tetragonal In2ZnNb (space group P4/mmm, no. 123); DFT (PBEsol); elastic constant C13 102.1 GPa; elastic constant C33 142.0 GPa; elastic constant C44 62.52 GPa; Drude plasma energy (mean over directions) 5.025 eV; Drude plasma energy (in the basal plane) 5.004 eV; Drude plasma energy (along c) 5.065 eV
TiMo7 (space group P4/mmm), -3% biaxial strain in the (001) plane, other dimensions held; HISS; theoretical band gap 0.00 eV